Simulation summary

GaInSrZn₂ (No. 44) by DFT (PBEsol) → bulk modulus B0 56 GPa